Calculated properties

diamond cubic Si (Fd-3m), interstitial vanadium, charge 0, spin 5/2, about Td symmetry, nucleus: Si with 4 Si at 2.35 to 2.36 Å, 8.18 Å from the atom with the most spin, mean of 12 alike; DD-PBE0 on HSE06 geometries (remark: the ground state is unsure; the isotropic part lacks core polarization); isotropic ²⁹Si hyperfine parameter A_iso -1.39 MHz; silicon-29 dipolar hyperfine coupling constant (A∥ − A_iso)/2 -0.10 MHz
4H-CSi (P63mc), phosphorus substituting for silicon adjacent to interstitial hydrogen (P_Si–H_i), 4H polytype, charge +1, spin 1/2, on the hexagonal site of Si, about C3v symmetry, nucleus: Si with 4 C at 1.87 to 1.92 Å, 3.15 Å from the atom with the most spin, mean of 6 alike; r2SCAN on HSE06 geometries (remark: this charge is never the stable one; the isotropic part lacks core polarization); isotropic ²⁹Si hyperfine parameter A_iso -8.85 MHz; silicon-29 dipolar hyperfine coupling constant (A∥ − A_iso)/2 -1.55 MHz